First-principles data

## Ge(110) surface covered with adsorbed chlorine, reaction SiH4(g) + Cl* → SiH3* + HCl(g) (exchange with a surface group; the two bonds swap partners) at a surface Ge atom, cell cross-section 1.36 nm² parallel to the surface
ωB97M-V//r2SCAN+rVV10 with a CCSD(T) cluster correction results
remark: not checked against measurements; includes the strain of a crowded layer
adsorption energy before reaction (negative if bound): -0.20 eV
reaction energy (from the separated reactants to the separated products): -0.04 eV